Computed values

Crystal & Symmetry & System & Theory & Result \\
\hline
delafossite copper aluminum dioxide & R-3m, no. 166 & temperature: 300, bands: hse06, carriers: holes, doping: 19 & AMSET (r2SCAN's bands fitted to HSE06's, with spin-orbit coupling) & hole POP scattering rate at 300 K (undoped crystal) 23.4 per ps \\
orthorhombic germanium diphosphide (GeP$_{2}$) & Pmc2$_{1}$, no. 26 & temperature: 300, bands: hse06, carriers: holes, doping: 19 & AMSET without the carriers' screening of phonons (r2SCAN's bands fitted to HSE06's, with spin-orbit coupling) & hole POP scattering rate at 300 K (undoped crystal) 9.6 per ps; thermoelectric power from AMSET for 10¹⁹ holes/cm³ at 300 K 412 uV/K \\